Calculated properties

formula & system & theory & remark & slab excess energy over the bulk crystal and isolated HF and H2O at 0 K, divided by the combined area of both faces [J m-2] & ΔE vs. bulk m-phase (P21/c) and free HF and H2O at 0 K [meV per cation] \\
\hline
a free-standing (001) film of 6 cation layers cut from tetragonal (P42/nmc) HfO2 & indexed on a 3.6 × 3.6 × 5.2 Å cell, with 1 × (O replaced by 2 F) on each face per 25 Å² cell & r2SCAN+rVV10 & not checked against measurements; the film left that phase as it relaxed, and what it became depends on the search & -0.180 & 80.1 \\